crystal & symmetry & method & result \\
\hline
AsMgPSi & I212121 & r2SCAN+rVV10 & vertical energy gap from the conduction band edge to the next band up 1.14 eV; smallest separation ΔE_min to the next band for near-edge hole states 0.20 eV; hole effective mass in the lightest direction 0.34 mₑ; highest hole effective mass in any crystal direction 0.61 mₑ; absolute VBM offset between spin channels 0.00 eV; splitting between the top two valence bands at the VBM 0.26 eV \\
Fe2Co2Ge & R-3m & r2SCAN meta-GGA & maximum on-site magnetic moment 3.02 μB; saturation magnetisation μ_0M_s 1.65 T; magnitude of the spin polarisation of the Fermi-level density of states 23 %; magnetic energy difference ΔE = E_other − E_FM (lowest-energy other order) 121 meV per magnetic atom \\